Calculated properties

Crystal & Case & Method & Remark & Solute-induced change in the work of separation per solute atom in the Rice-Wang model, lowest-energy site on either fracture surface (negative = embrittling) [eV] \\
\hline
Mn at the Σ17 (530)[001] symmetric tilt boundary in bcc Mo & one solute atom per 0.87 nm² & RPBE & only its sign in r2SCAN was checked against measurements & -0.45 \\
Zr at the Σ13 (320)[001] symmetric tilt grain boundary in fcc Cu & one solute atom per 0.69 nm² & RPBE & only its sign in r2SCAN was checked against measurements & 1.06 \\
Si at the (11-22)[1-100] symmetric tilt grain boundary in hcp Ru & one solute atom per 0.95 nm² & RPBE & only its sign in r2SCAN was checked against measurements & -1.17 \\